Computed values

* α-cristobalite SiO2(101) with 4.9 single silanols per nm², reaction O-GeF3* + H2O → O-GeF2(OH)* + HF (co-reactant's ligand exchange; following O-H* + GeF4 → O-GeF3* + HF; the grafted Ge is bonded to one O of the surface), 1.63 nm² cell: HSE06-D3(BJ)//r2SCAN+rVV10 with a CCSD(T) cluster correction (remark: not checked against measurements) initial-state adsorption energy ΔE_ads (negative if energetically favourable) -0.62 eV, ΔE from infinitely separated reactants to infinitely separated products -0.05 eV, reaction energy from isolated reactants to adsorbed products (before desorption) -0.66 eV, ΔE_des (gaseous product) 0.61 eV